{"formula": "Cu3Al", "sg": "Pmmn", "case": "free-standing [001] nanowire (d = 0.64 nm), a shorter than b, 12 atoms per repeat, as Al3Cu9", "xc": "RPBE on rescaled r2SCAN geometries", "remark": "this method missed its lab check on elements' work functions; partly reconstructed from the ideal cut", "Φ [eV]": 3.93}
{"formula": "H-MoSTe (Te-Mo-S upward) on MoSe2, AbA BcB stacked heterobilayer", "case": "stacking order: bottom → top, anions: uppercase, in-plane lattices: strained to match", "xc": "HSE06-D3(BJ) on r2SCAN+rVV10 geometries", "remark": "not checked against measurements", "dipole potential step (upper vacuum relative to lower vacuum) [mV]": -1524.0}